At the ωB97X-D3(BJ) level, gaseous SiF4(PMe3)⁻ (doublet, in loosely held pieces, anion of: tetrafluoro(trimethylphosphine)silicon) (remark: the ion is at best metastable) shows a shortest Si-F distance of 1.644 Å and a Si-P distance of 5.028 Å.

According to ωB97X-D3(BJ), gaseous SiF3(OSiH3)⁻ (doublet, anion of: trifluoro(siloxy)silane) (remark: the ion is at best metastable) has a shortest Si-F distance (center to ligand) of 1.636 Å, a longest Si-F distance (center to ligand) of 1.680 Å, a Si-O distance (center to ligand) of 1.746 Å, a smallest F-Si-F angle (at the central atom) of 95 degrees, a largest F-Si-F angle (at the central atom) of 104 degrees and a smallest F-Si-O angle (at the central atom) of 96 degrees.